Calculated properties

- α-Al2O3 in R-3c, Si on Al's site next to interstitial H, charge -1, spin 1/2, about C3 symmetry, nucleus: Al with 6 O at 1.88 to 1.96 Å, 3.1 Å from the atom with the most spin: hybrid DFT (HSE06) (remark: the isotropic part lacks core polarization) smallest-magnitude principal value of the ²⁷Al hyperfine tensor -3.92 MHz, ²⁷Al principal hyperfine constant Aii (middle in magnitude) -6.27 MHz, largest-magnitude principal value of the ²⁷Al hyperfine tensor -6.27 MHz
- β-Si3N4 in P63/m, Al on Si's site, charge 0, spin 1/2, about Cs symmetry, nucleus: Al with 4 N at 1.81 to 1.91 Å, part of the defect, 1.91 Å from the atom with the most spin: hybrid DFT (HSE06) (remark: the isotropic part lacks core polarization) smallest-magnitude principal value of the ²⁷Al hyperfine tensor -18.3 MHz, ²⁷Al principal hyperfine constant Aii (middle in magnitude) -19.4 MHz, largest-magnitude principal value of the ²⁷Al hyperfine tensor -19.8 MHz
- 2H-AlN, P dopant on a N site, charge +3, spin 1/2, about C1 symmetry, nucleus: Al with 4 N at 1.87 to 1.91 Å, 4.97 Å from the atom with the most spin: hybrid DFT (HSE06) (remark: a lower, rearranged state exists; the isotropic part lacks core polarization) smallest-magnitude principal value of the ²⁷Al hyperfine tensor 5.76 MHz, ²⁷Al principal hyperfine constant Aii (middle in magnitude) 5.83 MHz, largest-magnitude principal value of the ²⁷Al hyperfine tensor 11.6 MHz
- alpha-quartz SiO2 in P3221, Al on Si's site next to interstitial F, charge -1, spin 1/2, about C1 symmetry, nucleus: Al with 4 O at 1.70 to 1.83 Å, part of the defect, 1.83 Å from the atom with the most spin: hybrid DFT (HSE06) (remark: the isotropic part lacks core polarization) smallest-magnitude principal value of the ²⁷Al hyperfine tensor -5.47 MHz, ²⁷Al principal hyperfine constant Aii (middle in magnitude) -10.6 MHz, largest-magnitude principal value of the ²⁷Al hyperfine tensor -11.0 MHz
- monoclinic Ga2O3, defect pair of an Al dopant on a Ga site and the O self-interstitial, charge +1, spin 1/2, on the Ga site with 6 O at a mean 2.00 Å, about C1 symmetry, nucleus: Al with 6 O at 1.84 to 1.98 Å, part of the defect, 1.91 Å from the atom with the most spin: hybrid DFT (HSE06) (remark: the isotropic part lacks core polarization) smallest-magnitude principal value of the ²⁷Al hyperfine tensor -2.91 MHz, ²⁷Al principal hyperfine constant Aii (middle in magnitude) -7.49 MHz, largest-magnitude principal value of the ²⁷Al hyperfine tensor -7.76 MHz